Relaxed structures from a DFT study of O on As's site at the Al core of the 30° Shockley partial in AlAs (F-43m)

They can include metastable forms and reference structures, such as a clean host or a free molecule. Learned potentials proposed many of the starting structures, and made any amorphous part.

The defect in the dipole's cell (Al288As287O, charge -1), relaxed in r2SCAN:
576
Lattice="21.4726 -19.6914 0.9582 20.3661 19.6914 -0.876 0 0 16.0645" pbc="T T T"
As 12.512 9.453 -0.387
Al 28.776 10.222 -0.296
Al 14.838 10.304 -0.287
As 14.845 12.787 -0.308
As 17.217 6.149 -0.203
As 24.189 6.126 -0.156
Al 26.502 6.941 -0.203
Al 19.545 6.954 -0.164
As 19.517 9.41 -0.186
As 26.469 9.398 -0.218
Al 21.837 10.222 -0.175
Al 17.197 13.538 -0.179
Al 24.152 13.496 -0.172
As 21.947 2.85 -0.075
Al 17.288 3.693 -0.129
Al 24.26 3.668 -0.091
As 21.839 12.681 -0.148
As 17.274 15.996 -0.089
As 24.175 15.956 -0.102
Al 19.6 16.815 -0.058
Al 15.241 0.419 0.048
Al 22.075 0.394 0.048
As 12.996 -0.462 0.134
As 19.762 -0.42 0.06
As 17.592 -3.696 0.209
Al 19.904 -2.877 0.176
Al 26.922 -2.866 0.235
Al 13.019 -2.928 0.289
As 29.349 -6.941 0.385
As 31.695 -3.581 0.376
Al 10.75 -6.318 0.475
Al 31.679 -6.055 0.471
As 10.783 -3.904 0.478
As 8.407 -7.025 0.603
Al 6.106 -2.905 0.715
Al 34.055 -2.795 0.813
As 6.147 -0.429 0.853
As 41.192 -0.408 1.024
Al 3.904 0.441 0.952
Al 38.856 0.413 1.046
As 4.234 2.884 1.208
As 34.164 -0.377 1.325
Al 6.593 3.689 1.276
As 6.653 6.149 1.377
Al 34.531 3.726 1.498
As 34.582 6.18 1.535
Al 8.999 6.945 1.557
Al 11.347 10.283 1.608
As 11.441 2.824 1.67
As 32.223 3.012 1.693
As 13.704 6.153 1.708
Al 29.962 6.989 1.688
As 16.011 9.447 1.736
As 29.944 9.438 1.696
As 9.598 -0.617 1.764
Al 13.763 3.692 1.789
As 27.666 6.137 1.8
Al 16.034 6.982 1.781
As 22.998 9.401 1.831
Al 18.346 10.241 1.812
Al 25.313 10.213 1.798
As 18.358 12.701 1.832
As 25.305 12.67 1.82
As 18.459 2.862 1.903
As 25.424 2.852 1.923
Al 20.781 3.673 1.921
Al 27.729 3.675 1.87
As 20.711 6.13 1.853
Al 23.03 6.943 1.851
Al 20.684 13.514 1.862
As 20.74 15.976 1.942
Al 23.057 16.804 1.93
As 30.055 -0.439 1.979
Al 25.572 0.395 2.037
As 16.309 -0.416 2.112
As 23.262 -0.426 2.06
Al 11.787 0.407 2.061
Al 18.615 0.408 2.069
As 18.732 -16.827 2.208
Al 21.052 -15.999 2.165
As 21.084 -3.696 2.191
Al 16.442 -2.875 2.22
Al 23.405 -2.882 2.196
As 21.134 -13.537 2.252
Al 16.523 -12.708 2.317
Al 23.458 -12.714 2.259
As 23.489 -10.253 2.289
As 16.532 -10.249 2.343
Al 18.844 -9.432 2.294
Al 25.818 -9.434 2.331
As 18.825 -6.972 2.277
As 25.814 -6.974 2.304
Al 21.143 -6.155 2.258
As 14.143 -3.713 2.317
As 28.101 -3.693 2.287
Al 30.431 -2.84 2.323
Al 14.185 -6.176 2.361
Al 28.145 -6.149 2.372
Al 9.57 -3.021 2.405
Al 32.175 0.662 2.374
As 30.497 -10.27 2.471
Al 11.901 -9.468 2.48
As 11.886 -7.016 2.507
As 32.84 -6.935 2.511
Al 7.248 -6.216 2.624
Al 35.187 -6.145 2.701
As 7.26 -3.762 2.674
Al 7.498 0.414 2.74
As 35.24 -3.693 2.798
Al 37.59 -2.888 2.893
As 2.813 -0.42 2.958
Al 0.507 0.416 2.997
As 37.812 -0.434 3.09
Al 35.522 0.379 3.239
As 7.816 2.825 3.27
As 35.66 2.858 3.476
Al 10.186 3.597 3.611
As 10.18 6.08 3.595
Al 33.436 6.978 3.568
As 12.511 9.424 3.641
Al 31.144 3.81 3.738
As 31.105 6.245 3.7
Al 12.509 6.951 3.697
Al 28.789 10.227 3.723
As 14.942 2.862 3.839
As 17.207 6.144 3.807
Al 26.511 6.95 3.812
Al 19.538 6.951 3.849
As 19.514 9.41 3.822
As 26.477 9.408 3.798
Al 14.849 10.24 3.752
Al 21.837 10.226 3.837
As 14.871 12.698 3.762
Al 24.165 13.507 3.84
As 28.888 2.85 3.871
As 21.954 2.854 3.94
Al 17.275 3.684 3.888
Al 24.266 3.67 3.925
As 24.198 6.129 3.86
As 21.847 12.688 3.86
Al 17.204 13.509 3.85
As 17.262 15.967 3.941
As 24.221 15.974 3.909
Al 28.997 0.371 4.031
Al 19.589 16.799 3.967
As 19.804 -0.42 4.071
As 26.69 -0.428 4.086
Al 15.086 0.412 4.086
Al 22.109 0.398 4.062
As 22.208 -16.816 4.166
Al 17.592 -16.001 4.241
Al 24.54 -15.987 4.179
As 17.612 -3.7 4.224
As 24.579 -3.701 4.228
Al 19.92 -2.878 4.192
As 12.748 -0.43 4.198
As 17.667 -13.535 4.313
As 24.622 -13.527 4.27
Al 19.98 -12.714 4.271
Al 26.956 -12.708 4.335
As 20.001 -10.25 4.3
Al 22.322 -9.432 4.295
As 22.308 -6.972 4.276
Al 17.666 -6.159 4.288
Al 24.635 -6.158 4.3
Al 12.961 -2.888 4.311
Al 26.906 -2.876 4.267
As 26.995 -10.244 4.352
Al 15.379 -9.442 4.365
As 15.358 -6.985 4.353
As 29.348 -6.946 4.405
As 31.707 -3.587 4.401
As 13.074 -10.268 4.46
Al 29.332 -9.42 4.457
Al 10.697 -6.164 4.503
Al 31.682 -6.074 4.494
As 10.65 -3.669 4.51
As 8.401 -7.007 4.622
Al 6.177 -2.903 4.725
Al 34.093 -2.858 4.823
As 6.428 -0.434 4.817
Al 4.08 0.412 4.931
Al 32.278 0.658 4.954
As 41.218 -0.429 5.08
Al 38.923 0.405 5.139
As 4.259 2.868 5.213
As 34.427 -0.452 5.259
Al 6.607 3.677 5.275
As 6.66 6.14 5.383
Al 34.575 3.739 5.523
As 34.598 6.189 5.559
Al 9.001 6.942 5.568
Al 11.347 10.279 5.627
As 11.394 2.791 5.713
As 32.286 2.989 5.718
As 13.691 6.127 5.735
Al 29.965 6.987 5.737
As 29.945 9.436 5.725
Al 13.738 3.662 5.818
As 27.666 6.137 5.817
Al 16.03 6.95 5.806
As 16.018 9.407 5.772
As 22.992 9.401 5.845
Al 18.35 10.221 5.829
Al 25.308 10.21 5.813
As 18.374 12.677 5.849
As 25.295 12.666 5.84
As 18.462 2.865 5.914
As 25.422 2.852 5.941
Al 20.783 3.675 5.934
Al 27.727 3.675 5.866
As 20.709 6.133 5.866
Al 23.028 6.943 5.863
Al 20.693 13.505 5.877
Al 23.068 16.805 5.932
As 30.281 -0.372 6.03
As 20.754 15.965 5.951
As 16.328 -0.422 6.065
As 23.251 -0.426 6.097
Al 18.627 0.409 6.051
Al 25.558 0.394 6.087
As 18.742 -16.824 6.232
Al 21.057 -15.992 6.189
As 21.082 -3.695 6.216
Al 16.442 -2.881 6.22
Al 23.402 -2.882 6.22
As 21.137 -13.53 6.271
Al 16.536 -12.7 6.342
Al 23.458 -12.704 6.279
As 23.492 -10.243 6.306
Al 18.848 -9.428 6.316
As 18.825 -6.969 6.301
As 25.822 -6.963 6.321
Al 21.142 -6.154 6.281
As 14.144 -3.722 6.296
As 28.131 -3.67 6.301
Al 11.655 0.391 6.28
As 16.536 -10.242 6.368
Al 25.822 -9.424 6.351
Al 14.189 -6.183 6.363
Al 28.156 -6.133 6.392
Al 30.47 -2.808 6.361
As 30.497 -10.275 6.487
Al 11.904 -9.481 6.475
As 11.889 -7.028 6.459
As 32.837 -6.94 6.535
Al 9.539 -3.018 6.641
Al 7.239 -6.227 6.652
Al 35.19 -6.166 6.734
As 7.234 -3.777 6.728
As 35.233 -3.717 6.837
Al 37.581 -2.9 6.923
As 2.878 -0.418 6.914
Al 0.579 0.415 6.988
Al 7.361 0.439 6.963
As 37.787 -0.44 7.14
As 9.537 -0.609 7.261
Al 35.495 0.422 7.281
As 7.776 2.86 7.308
As 35.67 2.874 7.516
Al 10.162 3.617 7.642
As 10.171 6.096 7.616
Al 33.442 6.956 7.602
As 31.128 6.164 7.721
Al 12.505 6.96 7.717
As 12.511 9.434 7.663
Al 28.775 10.219 7.742
Al 31.155 3.7 7.763
As 17.215 6.147 7.834
Al 26.502 6.94 7.828
As 19.513 9.41 7.847
As 26.467 9.398 7.813
Al 14.853 10.24 7.772
As 14.884 12.691 7.786
As 14.965 2.862 7.853
As 28.867 2.877 7.884
Al 17.286 3.692 7.904
Al 24.262 3.669 7.941
As 24.188 6.127 7.875
Al 19.542 6.954 7.868
Al 21.834 10.222 7.856
As 21.836 12.681 7.885
Al 17.215 13.5 7.858
Al 24.149 13.496 7.86
As 17.296 15.949 7.94
As 24.172 15.956 7.933
Al 29.096 0.433 8.021
As 21.947 2.852 7.957
Al 19.612 16.797 7.978
As 19.764 -0.418 8.094
As 26.777 -0.413 8.087
Al 15.238 0.418 8.08
Al 22.079 0.395 8.085
As 22.223 -16.816 8.182
Al 24.552 -15.987 8.188
As 17.592 -3.697 8.243
As 24.596 -3.69 8.242
Al 19.904 -2.876 8.21
As 12.993 -0.463 8.166
Al 17.608 -16.007 8.272
As 17.673 -13.54 8.335
As 24.627 -13.527 8.28
Al 19.984 -12.714 8.292
Al 26.962 -12.715 8.346
As 20.008 -10.251 8.319
Al 22.327 -9.429 8.314
As 22.317 -6.968 8.293
Al 17.653 -6.158 8.308
Al 24.644 -6.149 8.318
Al 13.018 -2.929 8.322
Al 26.928 -2.866 8.281
As 26.997 -10.25 8.368
Al 15.367 -9.445 8.388
As 15.341 -6.982 8.375
As 29.344 -6.949 8.423
As 31.693 -3.595 8.439
As 13.057 -10.268 8.485
Al 29.331 -9.419 8.473
Al 10.748 -6.319 8.509
Al 31.674 -6.067 8.517
As 10.781 -3.904 8.511
As 8.405 -7.027 8.638
Al 6.103 -2.904 8.749
Al 34.089 -2.889 8.881
As 6.147 -0.429 8.89
Al 3.904 0.442 8.994
As 34.21 -0.441 9.147
As 41.298 -0.432 9.078
Al 38.992 0.388 9.129
As 4.233 2.887 9.243
Al 6.593 3.692 9.31
As 6.656 6.154 9.412
Al 34.571 3.638 9.613
As 34.598 6.116 9.587
Al 9.001 6.955 9.592
Al 11.349 10.312 9.647
As 11.44 2.823 9.704
As 13.705 6.149 9.747
Al 29.967 6.976 9.732
As 29.945 9.429 9.733
As 9.596 -0.616 9.795
As 32.266 2.906 9.767
Al 13.763 3.69 9.824
As 27.664 6.138 9.832
Al 16.038 6.97 9.829
As 16.019 9.429 9.802
Al 25.309 10.214 9.828
As 18.457 2.862 9.936
Al 27.727 3.677 9.902
As 20.707 6.132 9.885
Al 23.026 6.945 9.881
As 22.994 9.403 9.863
Al 18.35 10.235 9.854
As 18.365 12.692 9.882
As 25.301 12.671 9.852
Al 20.686 13.509 9.903
As 25.423 2.851 9.955
Al 20.778 3.675 9.952
As 20.742 15.968 9.986
Al 23.056 16.802 9.969
As 16.306 -0.417 10.144
As 23.273 -0.425 10.095
As 30.186 -0.391 10.073
Al 11.785 0.407 10.093
Al 18.611 0.408 10.1
Al 25.589 0.394 10.077
Al 21.061 -16 10.211
As 21.084 -3.697 10.224
Al 23.405 -2.881 10.23
As 18.751 -16.841 10.257
As 21.141 -13.538 10.289
Al 23.463 -12.71 10.296
As 23.495 -10.248 10.324
Al 18.842 -9.439 10.33
As 18.824 -6.977 10.311
As 25.825 -6.963 10.339
Al 21.141 -6.156 10.293
As 14.142 -3.714 10.35
As 28.127 -3.671 10.32
Al 16.44 -2.876 10.253
Al 16.523 -12.729 10.364
As 16.531 -10.265 10.381
Al 25.824 -9.423 10.367
Al 14.183 -6.177 10.394
Al 28.159 -6.126 10.412
Al 9.567 -3.02 10.436
Al 30.471 -2.81 10.423
As 30.503 -10.258 10.506
Al 11.899 -9.471 10.515
As 11.884 -7.018 10.54
Al 32.405 0.549 10.537
As 32.856 -6.903 10.551
Al 7.243 -6.213 10.655
Al 35.203 -6.08 10.727
As 7.257 -3.76 10.707
Al 7.498 0.417 10.776
As 35.205 -3.661 10.931
Al 37.566 -2.942 10.898
As 2.831 -0.423 11.011
As 37.856 -0.487 11.085
Al 0.529 0.41 11.067
Al 35.445 -0.048 11.257
As 7.819 2.829 11.303
Al 37.902 3.596 11.414
As 35.638 2.607 11.563
Al 10.188 3.603 11.644
As 10.184 6.089 11.628
Al 33.44 6.963 11.591
As 31.115 6.207 11.736
Al 12.512 6.965 11.73
As 12.515 9.442 11.673
Al 28.784 10.232 11.749
Al 31.155 3.764 11.766
Al 26.504 6.952 11.84
As 26.473 9.41 11.827
Al 14.845 10.276 11.795
As 14.864 12.741 11.798
As 14.943 2.861 11.873
As 28.878 2.863 11.906
Al 17.277 3.682 11.925
As 17.211 6.141 11.852
As 24.192 6.131 11.889
Al 19.54 6.952 11.886
As 19.517 9.41 11.864
Al 21.838 10.226 11.874
As 21.849 12.687 11.901
Al 17.2 13.526 11.892
Al 24.165 13.506 11.876
As 24.221 15.972 11.946
As 21.949 2.853 11.969
Al 24.259 3.672 11.952
As 17.25 15.976 11.983
Al 19.573 16.798 12.001
As 19.799 -0.423 12.1
As 26.722 -0.423 12.121
Al 15.085 0.411 12.118
Al 22.101 0.398 12.086
Al 29.033 0.392 12.078
As 22.218 -16.818 12.211
Al 24.547 -15.982 12.218
Al 19.917 -2.88 12.224
As 12.747 -0.43 12.23
As 17.649 -13.602 12.348
As 24.632 -13.519 12.306
Al 19.96 -12.744 12.304
As 19.994 -10.272 12.333
Al 22.315 -9.44 12.327
As 22.308 -6.978 12.308
Al 17.664 -6.163 12.32
Al 24.636 -6.157 12.331
As 17.61 -3.703 12.256
As 24.583 -3.698 12.259
Al 12.96 -2.887 12.342
Al 26.914 -2.875 12.294
Al 26.966 -12.689 12.368
As 27.017 -10.219 12.385
Al 15.376 -9.448 12.396
As 15.356 -6.99 12.385
As 29.405 -6.88 12.432
As 31.878 -3.386 12.424
As 13.072 -10.279 12.489
Al 29.356 -9.367 12.485
Al 10.694 -6.16 12.532
Al 31.744 -5.899 12.507
As 10.649 -3.666 12.541
As 8.399 -7.003 12.651
Al 6.176 -2.901 12.76
Al 34.37 -1.86 12.912
As 6.433 -0.433 12.855
Al 4.087 0.412 12.979
As 41.173 -0.428 13.126
Al 38.85 0.384 13.165
Al 32.554 0.515 13.224
As 4.267 2.871 13.25
Al 6.613 3.685 13.308
As 6.669 6.152 13.414
Al 34.57 3.715 13.514
As 34.594 6.17 13.578
Al 9.009 6.964 13.596
Al 11.356 10.33 13.645
As 11.397 2.794 13.744
As 32.295 2.92 13.745
Al 29.956 6.995 13.747
As 29.941 9.442 13.746
Al 13.741 3.667 13.849
As 13.695 6.134 13.764
As 27.657 6.145 13.844
Al 16.029 6.965 13.842
As 16.017 9.428 13.806
Al 25.31 10.209 13.846
As 18.464 2.862 13.949
Al 27.711 3.685 13.894
As 20.711 6.131 13.901
Al 23.029 6.942 13.896
As 22.995 9.4 13.879
Al 18.35 10.234 13.867
As 18.369 12.69 13.892
As 25.298 12.665 13.874
Al 20.69 13.511 13.915
As 25.41 2.854 13.968
Al 20.784 3.674 13.967
As 20.747 15.971 13.987
Al 23.062 16.806 13.967
As 16.327 -0.423 14.096
As 23.238 -0.43 14.118
As 30.331 -0.336 14.068
O 33.938 -0.307 14.083
Al 18.626 0.407 14.082
Al 25.54 0.395 14.098
Al 21.047 -15.999 14.225
As 21.079 -3.699 14.246
Al 23.399 -2.884 14.248
As 18.736 -16.848 14.274
As 21.132 -13.537 14.304
Al 23.454 -12.704 14.31
As 23.494 -10.243 14.337
Al 18.843 -9.436 14.345
As 18.822 -6.976 14.332
Al 21.139 -6.158 14.311
As 14.144 -3.721 14.326
As 28.144 -3.656 14.328
Al 16.441 -2.881 14.251
Al 30.487 -2.78 14.323
Al 11.658 0.393 14.313
Al 16.529 -12.716 14.362
As 16.532 -10.255 14.396
Al 25.825 -9.418 14.38
As 25.833 -6.956 14.35
Al 14.188 -6.182 14.392
Al 28.17 -6.117 14.409
As 30.51 -10.246 14.513
Al 11.899 -9.474 14.495
As 11.887 -7.023 14.486
As 32.845 -6.873 14.542
Al 7.24 -6.226 14.683
Al 35.152 -5.973 14.689
Al 9.54 -3.016 14.673
As 7.236 -3.777 14.76
As 35.189 -3.459 14.773
Al 37.56 -2.84 14.953
As 2.855 -0.416 14.95
Al 0.546 0.413 15.021
Al 7.368 0.441 14.997
As 37.536 -0.376 15.115
As 9.541 -0.608 15.295
Al 35.11 0.376 15.283
As 7.781 2.863 15.339
As 35.604 2.826 15.525
As 10.176 6.105 15.643
Al 33.43 6.977 15.605
Al 10.166 3.624 15.672
Al 31.129 3.733 15.741
As 31.115 6.189 15.728
Al 12.509 6.974 15.741
As 14.967 2.863 15.885
As 28.852 2.881 15.905
Al 29.041 0.429 15.996
As 26.734 -0.415 16.096
As 22.223 -16.819 16.213
Al 24.552 -15.987 16.219
Al 17.557 -16.038 16.287
As 24.627 -13.527 16.31
Al 19.966 -12.727 16.32
As 20 -10.261 16.348
Al 22.321 -9.435 16.343
As 22.315 -6.973 16.323
Al 17.653 -6.158 16.337
Al 24.642 -6.153 16.343
As 24.592 -3.694 16.271
As 17.652 -13.562 16.36
Al 26.964 -12.714 16.376
As 27 -10.247 16.397
Al 15.366 -9.441 16.411
As 15.341 -6.979 16.403
As 13.053 -10.252 16.504
Al 29.335 -9.414 16.5
